Calculated properties

- CrAlCa$_2$O$_5$ [Ima2]: DFT (r2SCAN) maximum magnetic moment on an individual atom 2.31 μ_B, J$_s$ 0.00 T, energy change from FM to the most stable non-FM ordering -103 meV per magnetic atom
- SbSiTe3 [R-3]: derived from diffusion Monte Carlo on cohesion (with LDA's fixed nodes) and from the RPA on formation and cohesion (on r²SCAN's orbitals) cohesive energy missed by the RPA 0.09 eV per atom
- CsSbO$_2$ [C2/c], (010) surface: DFT (r2SCAN) ionisation energy 3.50 eV
- ordered Ga$_{0.5}$Al$_{0.5}$As$_{0.5}$P$_{0.5}$ [R3m], (11$\bar{2}$0) surface: DFT (r2SCAN) surface energy γ 0.87 J/m2
- HfZn2Sn [P4/mmm]: DFT (r2SCAN) shear modulus 60 GPa, Young modulus 152 GPa
- Pr$_2$CoC [Immm, #71]: DFT (r2SCAN) crystal density 6.21 g/cm^3, formation energy with respect to competing phases -20 meV/atom, electronic DOS g(E$_F$) 0.59 per eV per atom
- SrAs$_2$O$_6$ [P$\bar{3}$1m]: DFT (r2SCAN) shear modulus 66 GPa, Young modulus 168 GPa
- Ni$_2$Fe$_5$ [I4/mmm], (107) surface: DFT (r2SCAN) workfunction 4.84 eV